Within one-shot HSE06 on r2SCAN+rVV10 orbitals and geometries, a free-standing (001) film of 6 cation layers cut from monoclinic (P21/c) Hf0.5Zr0.5O2 (Hf and Zr in alternate planes, 2×1 cell, bare, doped with 1 La for Hf and 1 F for O per 53 Å² cell, dopants in the outermost cation layer at the face with the lower vacuum level before doping) (remark: the same calculation in r2SCAN+rVV10 missed its lab check) is found to have a segregation energy relative to the film center (negative if favorable) of -2.349 eV per La.
Within LDA on r2SCAN+rVV10 geometries, a freestanding ZrO2 membrane with (111) faces and 6 cation layers, derived from the polar oIII polymorph (Pca2_1) (polar axis c, 1 × (OH⁻ on +P face, H⁺ on −P face) per 46 Å² cell, 2 La on Zr sites and 1 O vacancy per cell, dopants in the outermost cation plane on the negative side) (remark: the same calculation in r2SCAN+rVV10 missed its lab check; includes a lasting rearrangement of the host; the doped film is only metastable with the dopants in the middle) is found to have a segregation energy relative to the film center (negative if favorable) of -1.076 eV per La.